Formula, Space group, Method, Correlation energy contribution to cohesion [eV atom⁻¹]
tetragonal BeMoO₄ (beryllium molybdate), "I4̄, tetragonal", derived from AFQMC on cohesion (with the RPA's size correction), 2.64
Au3AlO4, Cmmm, derived from AFQMC on cohesion (with the RPA's size correction), 2.28
RaBiO3, I4/m, derived from AFQMC on cohesion (with the RPA's size correction), 2.49
triclinic ZnMo₂O₇, "P1, triclinic", derived from AFQMC on cohesion (with the RPA's size correction), 3.07
tetragonal ZnGa₂GeAs₄, "I4̄2m, tetragonal", derived from AFQMC on cohesion (with the RPA's size correction), 1.66
orthorhombic BaPoO₃, "Imma, orthorhombic", derived from AFQMC on cohesion (with the RPA's size correction), 2.56
tetragonal AgCu₂AsS₄, "I4̄, tetragonal", derived from AFQMC on cohesion (with the RPA's size correction), 2.01